Simulation summary

We ran RPBE on P trapped at a vacancy in Co [P63/mmc, no. 194] (ferromagnetic, P next to 12 Co) (remark: not checked against measurements) and found that its vacancy trapping energy of interstitial phosphorus neglecting zero-point energy (positive when trapping is favorable) is 4.12 eV and its Eb of interstitial P to the vacancy (with ZPE, Eb > 0 for attraction) is 4.17 eV.